First-principles data

Task: estimate the optB88-vdW//rev-vdW-DF2 result for the reaction CH3CH2I* → CH3CHI* + H* on Ru(0001) precovered with 1.3 PhEt per nm² (1.59 nm² cell, PhEt: ethylbenzene) (remark: the same calculation in rev-vdW-DF2 missed its lab check on clean surfaces' barriers; the clean surface's cell may differ in width; the clean surface's value is doubtful; further bonds break past the saddle; the top lies below the separated reactants or products).
Answer: ΔE_TS relative to the clean surface (gas-phase reference for both) 0.91 eV

Task: estimate the rev-vdW-DF2 result for the reaction chd* → cyclo[CH2CHCHCHCHCH]* + H* on Mo(110) precovered with 2.3 (Cp) per nm² (1.75 nm² cell, chd: 1,3-cyclohexadiene) (remark: this method missed its lab check on clean surfaces' barriers; the clean surface's cell may differ in width).
Answer: ΔE_TS relative to the clean surface (gas-phase reference for both) 0.43 eV

Task: estimate the rev-vdW-DF2 result for H2O* → OH* + H* on acac-precovered Ir(211) (1.6 acac/nm²) (1.82 nm² cell, acac: acetylacetonate) (remark: this method missed its lab check on clean surfaces' barriers; the layer has a lower arrangement that the search missed; counts from the reactant's rearranged layer; the top may be too high, as its layer is in a higher form than the reactant's; the search may have missed a lower arrangement of the layer; the clean surface's cell may differ in width).
Answer: ΔE_TS relative to the clean surface (gas-phase reference for both) 0.05 eV